Simulation summary

* amorphous mixed oxide of indium, gallium and zinc in the atomic proportions 1:2:1, In atom (neighbours O at 2.05, 2.10, 2.13, 2.16, 2.28 and 2.51 Å; nearest metal Ga at 2.81 Å; 4.12 Å from the defect) at interstitial H (charge 0; as unbonded H; nearest metals Zn at 2.3 Å, Ga at 2.5 Å, Zn at 2.7 Å, Ga at 2.7 Å and In at 2.7 Å): LAK on r2SCAN geometries (remark: a learned potential made the glass; this form is never the stable one in HSE06) s-orbital spin population in the atom's PAW sphere 0.005 electrons, p spin population ρp inside the atom's PAW sphere 0.009 electrons, local d spin magnetization in the PAW sphere 0.002 electrons
* a-InGaZnO4, In atom (neighbours O at 2.05, 2.10, 2.13, 2.18 and 2.28 Å; nearest metal Zn at 3.01 Å; 4.69 Å from the defect) at an O vacancy (charge +1; the missing O was bonded to 3 In and 1 Zn; nearest metals Zn at 1.8 Å, In at 2.2 Å, In at 2.4 Å, In at 2.5 Å and Zn at 3.0 Å): LAK on r2SCAN geometries (remark: a learned potential made the glass; this form is never the stable one in HSE06) s-orbital spin population in the atom's PAW sphere 0.002 electrons, p spin population ρp inside the atom's PAW sphere 0.001 electrons, local d spin magnetization in the PAW sphere 0.001 electrons
* amorphous GaZnO_x (Ga/Zn = 5/1), Ga atom (neighbours O at 1.81, 1.84, 1.86 and 1.87 Å; nearest metal Ga at 3.05 Å; 2.39 Å from the defect) at interstitial H (charge 0; as H on metal; nearest metals Ga at 2.0 Å, Ga at 2.4 Å, Ga at 2.9 Å, Ga at 3.0 Å and Ga at 3.0 Å): LAK on r2SCAN geometries (remark: a learned potential made the glass; this form is never the stable one in HSE06) s-orbital spin population in the atom's PAW sphere -0.002 electrons, p spin population ρp inside the atom's PAW sphere -0.005 electrons, local d spin magnetization in the PAW sphere -0.001 electrons
* amorphous GaZnO_x (Ga/Zn = 2/1), Ga atom (neighbours O at 1.84, 1.90 and 1.91 Å; nearest metal Ga at 2.82 Å; 1.92 Å from the defect) with the most spin in its sphere at an O vacancy holding one H (charge 0; as H on metal; the missing O was bonded to 3 Ga; nearest metals Ga at 1.7 Å, Ga at 1.9 Å, Ga at 2.2 Å, Zn at 3.1 Å and Ga at 3.1 Å): LAK on r2SCAN geometries (remark: a learned potential made the glass; this form is never the stable one in HSE06) s-orbital spin population in the atom's PAW sphere 0.130 electrons, p spin population ρp inside the atom's PAW sphere 0.108 electrons, local d spin magnetization in the PAW sphere 0.004 electrons
* amorphous InGaO_x (In/Ga = 1/1), Ga atom (neighbours O at 1.82, 1.85, 1.88 and 1.94 Å; nearest metal Ga at 2.94 Å; 4.19 Å from the defect) at interstitial H (charge 0; as H on metal; nearest metals Ga at 1.9 Å, Ga at 2.5 Å, In at 2.7 Å, Ga at 2.7 Å and In at 2.7 Å): HSE06 on r2SCAN geometries (remark: a learned potential made the glass; this form is never the stable one in HSE06) s-orbital spin population in the atom's PAW sphere 0.002 electrons, p spin population ρp inside the atom's PAW sphere 0.004 electrons, local d spin magnetization in the PAW sphere 0.001 electrons
* amorphous In-Zn oxide (In:Zn = 5:1), O atom (neighbours Zn at 2.02 Å (which has 4 O), In at 2.21 Å (6 O), In at 2.22 Å (6 O), In at 2.22 Å (6 O); 2.7 Å from the defect) at an O vacancy holding two H (charge +1; as two H on metals; the missing O was bonded to 3 In; nearest metals In at 2.1 Å, In at 2.1 Å, In at 2.2 Å, Zn at 3.3 Å and Zn at 3.4 Å): LAK on r2SCAN geometries (remark: a learned potential made the glass; the structure isn't a minimum in HSE06; this form is never the stable one in HSE06) s-orbital spin population in the atom's PAW sphere 0.003 electrons, p spin population ρp inside the atom's PAW sphere 0.084 electrons
* a-Ga2O3, Ga atom (neighbours O at 1.82, 1.92, 1.94 and 1.95 Å; H at 1.77 Å; nearest metal Ga at 3.10 Å; 1.77 Å from the defect) at interstitial H (charge 0; as H on metal; nearest metals Ga at 1.8 Å, Ga at 2.3 Å, Ga at 2.7 Å, Ga at 3.0 Å and Ga at 3.0 Å): r2SCAN meta-GGA (remark: a learned potential made the glass; this form is never the stable one in HSE06) s-orbital spin population in the atom's PAW sphere -0.005 electrons, p spin population ρp inside the atom's PAW sphere 0.003 electrons, local d spin magnetization in the PAW sphere 0.019 electrons
* amorphous mixed oxide of indium, gallium and zinc in the atomic proportions 1:3:2, Ga atom (neighbours O at 1.82, 1.83, 1.87 and 1.88 Å; nearest metal Ga at 2.91 Å; 4.63 Å from the defect) at an O vacancy (charge +1; the missing O was bonded to 3 Ga; nearest metals Ga at 1.9 Å, Ga at 1.9 Å, Ga at 2.1 Å, Ga at 3.5 Å and Ga at 3.6 Å): HSE06 on r2SCAN geometries (remark: a learned potential made the glass; this form is never the stable one in HSE06) s-orbital spin population in the atom's PAW sphere 0.003 electrons, p spin population ρp inside the atom's PAW sphere 0.002 electrons, local d spin magnetization in the PAW sphere 0.001 electrons